First-principles data

When Mg<sub>2</sub>Si (space group Fm-3m) is calculated with revTPSS, the ω<sub>TO</sub>(Γ) is 281 cm-1. When it is measured, the zone-centre TO phonon is 278 cm⁻¹ (infrared absorption maximum).